Computed values

Al5Pt4Ge (Cmmm, orthorhombic)
functional: PET-OMAD-S (machine-learned potential)
min. optical phonon freq. at Γ (imag. as negative): -83.77 cm-1